DFT results

GGA-PBEsol run on SiO2(101) (α-cristobalite, 4.9 single silanols/nm²), band of the antisymmetric deformation of CH3 bonded to Al (8 modes per cell) at the reacting site after the step O-SiMe3* + Al2Me6 → O-Al2Me5* + SiMe4 (earlier: SiMe3(NMe2) binds at O-H and loses NMe2 as HNMe2), 1.6 nm² cell (remark: not checked against measurements; the product may have lower forms; rough, from few k-points) finished: infrared intensity (per cell, summed over both in-plane directions) = 10 km/mol
r²SCAN+rVV10 run on hydroxylated monoclinic HfO2(-111), with 2.3 terminal OH and 2.3 bridging OH per nm², band of the skeletal bend at Mo bonded to Cl and four O (mixed with the skeletal bend at Hf bonded to seven O; one mode per cell) at the reacting site after the step O-H* + MoO2Cl2 → O-MoO2Cl* + HCl, 1.3 nm² cell (remark: not checked against measurements; the product may have lower forms; less sure, as it couples to atoms that were held) finished: infrared intensity (per cell, field normal to the surface) = 0.1 km/mol
GGA-PBEsol run on (2×1) reconstruction of clean Si(001), band of the As-H stretch of AsH2 bonded to Si (the higher in wavenumber of 2 such; one mode per cell) at the reacting site after the step AsH3(g) → AsH2* + H* (at the two atoms of one dimer (bare Si and bare C)), 2.4 nm² cell (remark: not checked against measurements; the product may have lower forms) finished: infrared intensity (per cell, field normal to the surface) = 0.4 km/mol
GGA-PBEsol run on β-Si3N4(0001) functionalized with NH2 at 6.0/nm² and NH at 6.0/nm², band of the free N-H stretch of hydrogen-bonded NH2 bonded to Hf and Si (one mode per cell) at the reacting site before the step N-HfCl(NH2)2* + NH3 → N-Hf(NH2)3* + HCl (earlier: HfCl4 binds at N-H and loses Cl as HCl, then NH3 replaces the grafted group's Cl with NH2, releasing HCl (twice)), 1.5 nm² cell (remark: not checked against measurements) finished: infrared intensity (per cell, field normal to the surface) = 8.9 km/mol